Calculated properties

formula, space group, system, theory, remark, result
molybdenite (MoS₂), "P6₃/mmc, No. 194", "nitrogen–hydrogen complex (N_S–Hᵢ), 2H polytype, at the measured lattice, charge 0, C3v symmetry, local vibrational mode: the 3rd highest of 5", r²SCAN, -, fractional contribution of the defect's nitrogen atom to the kinetic energy of the mode 0.81; fractional contribution of the defect's hydrogen atom to the kinetic energy of the mode 0.06; kinetic energy fraction of the mode localised on the largest contributor of the 3 Mo neighbours at 2.09 Å from the defect N 0.03; mode KE fraction on one Mo at 2.09 Å from defect N (2nd highest of 3 values) 0.03; 3rd highest kinetic energy distribution (KED) fraction among the 3 molybdenum atoms 2.09 Å from the defect's nitrogen 0.03; tilt of the defect N atom's oscillation direction away from the c-axis 0 °
NiAl(110) (clean surface), -, "reaction MoO2Cl2 → MoO2Cl* + Cl*, lateral cell area: 0.92 nm²", rev-vdW-DF2//r2SCAN+rVV10, r2SCAN+rVV10 missed its lab check on barriers; a higher saddle may lie on the way; a structure isn't fully relaxed, activation barrier relative to the adsorbed state 0.20 eV
the gas-phase reaction Rh(EtCp)(chd) → Rh(cyclo[CH2CHCHCHCHCH]) + cyclo[C(CH2CH3)CHCH2CHCH], -, "chd: 1,3-cyclohexadiene", r2SCAN+rVV10//PBE0-D3(BJ), not checked against measurements; a ground state's spin is unsure, reaction enthalpy at 298 K 365.2 kJ/mol
wurtzite GaN with Dy on 16.7% of the cation sites, -, "stress-free, one quasi-random Ga40Dy8N48 cell, single domain", r2SCAN+rVV10, this method missed its lab check, "piezoelectric strain constant d33 6.9 pm/V; piezoelectric strain constant d31 -3.2 pm/V; piezoelectric strain constant d15 -4.5 pm/V; effective d33,f of a film clamped by its substrate, along c 4.36 pm/V"
gaseous AlH2Et, -, name: ethyldihydridoaluminium, r2SCAN-D4//ωB97X-D3(BJ), -, adiabatic ionization energy 8.66 eV
gas-phase reaction Al(NHtBu)3 → Al(NH2)(NHtBu)2 + Me2C=CH2, -, -, ωB97M(2)//PBE0-D3(BJ), not checked against measurements, reaction enthalpy at 298 K 57.1 kJ/mol
Al(N(CH3)2)2(CH3) adsorbed on Al-terminated Al3Ti(110), -, -, detailed balance with unit sticking on r2SCAN+rVV10//rev-vdW-DF2, the same calculation in rev-vdW-DF2 missed its lab check on binding energies, log10(k_des/s⁻¹) at 200 °C -8.5; log10(k_des/s⁻¹) at 300 °C -3.4; log10(k_des/s⁻¹) at 400 °C 0.1
Cu substituting for Co at the coincidence interface of Si-terminated CoSi2(111) with Ta-terminated WC-type TaN(0001), -, "Γ = 1/0.86 atoms/nm², 7:12 interface supercell, twisted by 10.9°, TaN lattice strained -2.2% and -2.2%", r²SCAN, "this method missed its lab check; an idealized interface, with no sites tried inside the TaN; the conductor would break within itself first", "Rice-Wang change in work of separation per solute atom, solute on the CoSi₂ fracture surface (negative if embrittling) -0.66 eV; shift in the work of separation per unit interface area due to segregation, for cleavage leaving the solute on CoSi₂ -0.12 J/m2"
gas-phase reaction e + In(NH₃) → In⁺ + NH₃ + 2e, -, -, CCSD(T)//ωB97X-D3(BJ), not checked against measurements, 0 K thermochemical limit for the reaction 5.98 eV
amorphous SiO₂ with 4.1 OH per 100 Å² of surface, -, "reaction O-[C4H12NSi]* + WF6 → O-WF5* + [C4H12NSi]F at a full inhibitor layer of bis(dimethylamino)dimethylsilane (bound by SiMe2(NMe2)2 + H* → SiC4H12N* + C2H7N; 2.1 per nm²), lateral cell area: 1.45 nm²", r2SCAN+rVV10, not checked against measurements; one patch of a glass that a learned potential made; the slab has a lower form, transition-state energy relative to the separated reactants 1.08 eV; activation barrier relative to the adsorbed state 1.52 eV; ΔEr for forming the adsorbed products from the non-interacting reactants -0.27 eV; ΔE_rxn (separated reactants → separated products) -0.35 eV
layered hexagonal (held flat) GaN with La on 16.7% of the cation sites, -, "clamped to the wurtzite phase's (0001) plane at +3% biaxial strain, one quasi-random Ga40La8N48 cell", r2SCAN+rVV10, -, "V/N_cation 25.72 Å³; c/a ratio 1.495; σ∥ (mean in-plane stress, tensile positive) -1.4 GPa"
perovskite-type NaNbO₃, -, "stress-free, space group Cc, pseudocubic axes a ≤ b ≤ c", r2SCAN+rVV10, functionals give different space groups, a-axis length 3.894 Å; cell parameter along the b axis 3.897 Å; c lattice parameter 3.897 Å; volume per formula unit 59.13 Å³